1. Dy3Sb2Se [No. 71]: r2SCAN+rVV10 theoretical density 8.23 g/cm^3, formation energy with respect to competing phases -1 meV/atom, density of states at the Fermi level 0.27 per eV per atom